formula	space group	case	method	remark	surface energy per unit area [J/m2]
monoclinic Ag2HgSe3SiTe (010) surface	Cm, no. 8	4.2 Å film	PET-OMAD-S (machine-learned potential)	-	0.29
trigonal Hf2N3Y (11-20) surface	P-3m1, no. 164	9.7 Å film	DFT-PBEsol	-	2.80
monoclinic BiF5Sr (010) surface	C2/c, no. 15	8.0 Å film	SevenNet-l3i5 (machine-learned potential)	-	0.47
tetragonal F4Tl2Zn (001) surface	I4/mmm, no. 139	6.9 Å film	DFT-r2SCAN	-	0.11
tetragonal InMg2NaSe4 (100) surface	I-42m, no. 121	9.4 Å film	DFT-r2SCAN	-	0.64
tetragonal Cd5Se4Te (100) surface	I-4, no. 82	4.9 Å film	DFT-HSE06	-	0.47
HfTi2Al4	I4/mmm	(101) surface, 16.6 Å film	DFT-PBEsol	-	1.91
hexagonal C2Mo3N2Ta (11-20) surface	P-6m2, no. 187	7.2 Å film	PET-OMAD-S (machine-learned potential)	-	2.91
tetragonal Ir2LaSbSn (100) surface	P4/nmm, no. 129	6.6 Å film	MACE-MPA-0 (machine-learned potential)	doubtful: the cell's symmetry or starting geometry may have kept it from a lower structure	0.95
orthorhombic AlLaZn (100) surface	Imm2, no. 44	4.6 Å film	PET-MAD-S 1.6 (machine-learned potential)	-	1.20
MgSi2O5	Cmcm	(001) surface, 19.2 Å film	DFT-HSE06	-	0.84
tetragonal SeTe2Y3 (100) surface	I4/mmm, no. 139	8.4 Å film	DFT-HSE06	doubtful: it includes the strain energy of another functional's geometry	0.78
rhombohedral Cu3Sr (11-20) surface	R-3m, no. 166	6.2 Å film	MACE-MPA-0 (machine-learned potential)	-	0.83
PdNiF2	R-3m	(11-20) surface, 7.1 Å film	BLYP	doubtful: it includes the strain energy of another functional's geometry	0.46
cubic CaF6Ti (001) surface	Fm-3m, no. 225	4.1 Å film	DFT (LDA)	-	0.48
TbNbO4	C2/c	(010) surface, 5.5 Å film	DFT-PBEsol	-	1.29